{"compound": "(110)-oriented TiCoNiCu surface", "space_group": "P4mm", "system": "4.2 Å film", "method": "mBEEF", "remark": "doubtful", "largest local magnetic moment (spin contribution) [μ_B]": 1.367}
{"compound": "SrSnO3", "space_group": "Imma", "method": "SG4", "median photon energy hν for optical transitions [eV]": 8.293}
{"compound": "V2NAs", "space_group": "P63/mmc", "method": "GGA-PBEsol", "remark": "without LO-TO splitting", "ω_max(Γ) [cm-1]": 589}
{"compound": "La3RhPt2Sn3", "space_group": "P31m", "method": "rMS-RPBEl", "DOS near EF (about ±0.4 eV) [states/eV per atom]": 0.419}
{"compound": "Sc5Pd4Au", "space_group": "P4/mmm", "method": "vdW-DF2", "remark": "doubtful: it includes the strain energy of another functional's geometry", "heat of formation [eV/atom]": -0.86}
{"compound": "(111)-oriented L12-ordered AgCu3 surface", "system": "8.6 Å film", "method": "r2SCAN+rVV10", "DOS near EF (about ±0.2 eV) [states/eV per atom]": 0.253}
{"compound": "(100)-oriented YNiZnSi2 surface", "space_group": "I-4m2", "system": "7.8 Å film", "method": "r²SCAN", "DOS near EF (about ±0.2 eV) [states/eV per atom]": 0.488}
{"compound": "Ta4NbV3C4", "space_group": "P3m1", "method": "vdW-DF2", "calculated energy separation between the highest filled and lowest empty states [eV]": 0.000}
{"compound": "WFeIr6", "space_group": "P4/mmm", "method": "GGA-PBEsol", "unit cell dimension a [angstrom]": 5.401, "unit-cell parameter c [angstrom]": 3.821}
{"compound": "(10-10)-oriented Sc2PdGa3 surface", "space_group": "P63/mmc", "system": "13.7 Å film", "method": "r2SCAN+SOC", "DOS near EF (about ±0.2 eV) [states/eV per atom]": 0.741}
{"compound": "InAlAsSb", "space_group": "Pmmn", "method": "HSE", "DOS near EF (about ±0.2 eV) [states/eV per atom]": 0.334}
{"compound": "(001)-oriented Ta5Mo2 surface", "space_group": "C2/m", "system": "21.5 Å film", "method": "HSE", "DOS near EF (about ±0.2 eV) [states/eV per atom]": 0.651}